Computed values

| compound | symmetry | system | theory | remark | result |
|---|---|---|---|---|---|
| SnBa2S3F2 | No. 62 | (111) surface, terminated by a half-occupied layer of S, with a half-occupied layer of S, a half-occupied layer of Sn, a half-occupied layer of S and Sn beneath, from the bulk band edges | r2SCAN | - | electron affinity χ 3.41 eV |
| Ga5Y3O12 | No. 230 | V_O defect | DD-RSH-CAM | further charges may be stable | E(+/2+) - E_VBM 4.00 eV; E_CBM - E(+/2+) 2.80 eV; E(0/+) - E_VBM 4.20 eV; E_CBM - E(0/+) 2.60 eV |
| Ga2PdDy | No. 63 | (110) surface, Dy-terminated, with Pd beneath | r2SCAN | - | surface energy γ 1.50 J/m^2 |
| CsUO5SeCl | No. 14 | (011) surface, Cl-terminated, with O beneath, from the bulk band edges | r2SCAN | - | IP 7.33 eV |
| Ti2Cu | I4/mmm | neutral Cu vacancy, Cu-rich | r2SCAN | - | formation energy 1.27 eV |
| BeGeN2 | No. 33 | N_i defect | HSE06 | - | E(+/2+) - E_VBM 0.35 eV; E_CBM - E(+/2+) 4.68 eV; E(0/+) - E_VBM 1.81 eV; E_CBM - E(0/+) 3.22 eV; E(−/0) - E_VBM 2.63 eV; E_CBM - E(−/0) 2.39 eV |
| Bi2Se3O9 | No. 14 | V_O defect, 4e (0.06, 0.05, 0.43) | DD-RSH-CAM | further charges may be stable | E(+/2+) - E_VBM 1.89 eV; E_CBM - E(+/2+) 3.97 eV; E(0/+) - E_VBM 3.07 eV; E_CBM - E(0/+) 2.79 eV |
| chalcopyrite BeSiN2 | - | C_N defect | HSE06 | - | E(+/2+) - E_VBM 0.47 eV; E_CBM - E(+/2+) 4.40 eV; E(0/+) - E_VBM 0.84 eV; E_CBM - E(0/+) 4.03 eV; E(−/0) - E_VBM 2.12 eV; E_CBM - E(−/0) 2.75 eV |